Calculated properties

When gaseous CuCl(NCMe) (name: (acetonitrile)chlorocopper) is calculated with CCSD(T)//ωB97X-D3(BJ) (remark: not checked against measurements), the anion vertical detachment energy (after anion rearrangement) is 2.43 eV.